Computed values

At the GGA-PBE level, neutral antisite copper on the aluminum sublattice (Cu_Al) in trigonal ordered CuAl0.5Ga0.5O2 (No. 164) (32-atom cell) shows a net spin magnetization integrated over the cell of 1.982 Bohr magnetons and a highest spin magnetic moment among all atomic sites of 0.754 Bohr magnetons.

At the HSE06@PBE level, xenotime yttrium orthophosphate (No. 141) shows a calculated widest DOS gap near the Fermi level EF of 7.987 eV and a calculated HOMO-LUMO gap of 7.987 eV. Measurements on it find a band gap of 8.1 eV.

At the vdW-DF-cx level, zinc-blende Si0.5Ge0.5 shows a highest phonon frequency at q = 0 for the cell used in the calculation of 405.1 cm^-1.

According to GGA-PBEsol, the (010) surface of δ-dinickel silicide (5.6 Å film) has an average nearest-neighbor distance of 2.286 Å, a distance between the top and bottom atomic planes of the slab of 3.851 Å and a minimum interatomic distance of 2.260 Å.

According to optB88-vdW, a (001) film of MoPt2 (about 12 Å thick, with Ag for the outermost Pt) has a mean density of states in a window of roughly ±0.2 eV centred on EF of 0.761 states/eV per atom.

According to GGA-PBEsol, tetragonal BeTa2 (No. 140) has an a-axis lattice constant of 5.994 Å and a lattice parameter c of 4.846 Å. Experiment gives it a = 6.01, c = 4.89 Å (C16).

According to GGA-PBE, Ga substituting for Cd in MgCdZn3O5 (R3m) (1 in 4) has an a-axis lattice constant of 3.323 Å, a lattice parameter c of 40.84 Å, a mean dopant-site bond length (CN = 4) of 1.902 Å and a relative change in volume per atom of -1.182 %.

According to GGA-PBEsol, a neutral vacant antimony site (Va_Sb) in anti-La2O3-type Mg3Sb2 (under -1.5% of biaxial strain in the (0001) plane, 45-atom cell, Mg-rich) (remark: doubtful) has an E_f of 1.0 eV.

At the r²SCAN level, a nitrogen-for-oxygen substitution (N_O) (next to 2 Sn) in orthorhombic Ba3Ti2SnO9 (No. 35) (5.56% N) shows a net spin magnetization integrated over the cell of 1 Bohr magnetons and a highest spin magnetic moment among all atomic sites of 0.579 Bohr magnetons.

At the LDA level, neutral antisite phosphorus on the arsenic sublattice (P_As) (site 2 of 2) in orthorhombic ordered AlP0.25As0.75 (No. 38) (64-atom cell, from the pure elements) (remark: doubtful: it includes the strain energy of another functional's geometry) shows an E_f of -0.2 eV.

According to PET-OMAD-S (machine-learned potential), L10 PdAu has an alloy formation energy referenced to the Fm-3m phases of palladium and gold of -85.65 meV per atom.

At the PBE0@PBE level, the (11-20) surface of trigonal ordered In0.5Ga0.5As0.5P0.5 (No. 156) (6.2 Å film) shows a calculated Eg (direct) of 2.637 eV.

According to GGA-PBE, the (11-20) surface of hexagonal MnCoGe (P63/mmc) (6.1 Å film) has a net spin moment of 1.3 μ_B/atom.

At the r²SCAN level, a neutral vacant phosphorus site (Va_P) (site 4 of 6) in monoclinic Al12P9Sb2As (No. 8) (24-atom cell) shows an average outward movement of the atoms coordinating the defect site of -0.068 Å and a maximum change in position of a host atom of 0.507 Å.

According to GGA-PBEsol, orthorhombic ordered Al0.5In0.5P0.5As0.25Sb0.25 (No. 25) (remark: doubtful) has a static k value of 14.

At the GGA-PBEsol level, a (101) film of Th2Al (about 9 Å thick, with In for the outermost Al) shows a work function of 3.4 eV.

According to GGA-PBEsol, the (11-20) surface of trigonal MnHgSeTe (No. 156) (8.8 Å film) (remark: not the ground state) has an average nearest-neighbor distance of 2.546 Å, a distance between the top and bottom atomic planes of the slab of 7.175 Å and a minimum interatomic distance of 2.426 Å.

At the GGA-PBEsol level, a manganese-for-cobalt substitution (Mn_Co) in cubic ordered Ta0.5Nb0.5Co2 (No. 216) (1 in 16) shows a substitution energy of -0.1 eV.

According to LDA, a bismuth-for-cadmium substitution (Bi_Cd) in tetragonal CdCr2S4 (cadmium chromium sulfide) (No. 141) (1 in 4) (remark: doubtful: the moment doesn't fit the electron count, so bands are partly filled on this k-mesh) has a net spin magnetization integrated over the cell of 23.1 Bohr magnetons and a highest spin magnetic moment among all atomic sites of 2.584 Bohr magnetons.

At the GGA-PBE level, a sheet of WSeTe (P63mc) (1 layer) (remark: doubtful: it includes the strain energy of another functional's geometry) shows a ΔHf of -0.3 eV/atom.

At the WC level, a neutral Ta vacancy in a sheet of TaS2 (36-atom cell) shows a work function of 6.0 eV.

At the PBE+D3(BJ) level, monoclinic ordered InSe0.75S0.25 (No. 8) shows an average volume per atom of 29 Å^3/atom.

According to MS2, H4FeO2Cl2 (C2/m) has a highest spin magnetic moment among all atomic sites of 3.648 Bohr magnetons.

At the HSE06@PBE level, the (110) surface of 3C-SiC (F-43m) (7.7 Å film, hydrogen-capped) shows a calculated Eg (direct) of 3.153 eV. In experiments on bulk SiC (cubic, F-43m), the smallest direct gap is 6.0 eV (300 K).